C6H8AgIN2 (space group P-1, triclinic) by r²SCAN+rVV10 → bulk modulus 13 GPa
Hf2NiSi (space group P21/m) by r²SCAN → bulk modulus 158 GPa